{"compound": "O at the Σ3 (112)[1-10] symmetric tilt grain boundary (coherent twin) in bcc Mo", "system": "interstitial, 1.37 solute atoms per nm²", "method": "r2SCAN", "shortest oxygen-molybdenum distance [Å]": 2.03, "net Bader charge of the O solute atom [e]": -1.29, "extra boundary-normal displacement of the grains compared with the clean boundary (positive = expansion) [Å]": 0.07}